At the r2SCAN level, LaTaRh2Sb2 (space group Pmn21) shows an energy separation ΔE to the next valence band of 0.13 eV.

According to r2SCAN, K2LiVO4 (space group C2/m) has an energy separation ΔE to the next valence band of 0.05 eV.

At the r2SCAN level, MgV2O6 (space group Amm2) shows an energy separation ΔE to the next valence band of 0.09 eV.

At the r2SCAN level, K3Sr2BiO6 (space group C2/m) shows an energy separation ΔE to the next valence band of 0.00 eV.

At the r2SCAN+rVV10 level, KIO2Cl2 (space group Cmcm) shows an energy separation ΔE to the next valence band of 0.00 eV.

At the r2SCAN level, RbCrO3Cl (space group P21/c) shows an energy separation ΔE to the next valence band of 0.00 eV.

According to r2SCAN, Ac2TiN3H (space group Immm) has an energy separation ΔE to the next valence band of 0.59 eV.

According to r2SCAN+rVV10, MgCdGe2As4 (space group I-4) has an energy separation ΔE to the next valence band of 0.09 eV.